* CuSnO$_{3}$ [No. 155]: HSEsol computed VBM–CBM gap 0.00 eV
* TaTiS$_{3}$Te [No. 156]: optB88-vdW density of states within about 0.2 eV of the Fermi energy 0.740 states/eV per atom
* NbTiSe$_{3}$Te [No. 156], +0.75% biaxial strain in the (0001) plane: DFT-LDA density of states within about 0.2 eV of the Fermi energy 0.925 states/eV per atom
* Sn$_{2}$SSe [No. 123], +1.6% uniaxial strain along [100]: r2SCAN meta-GGA volume 26.0 Å³/atom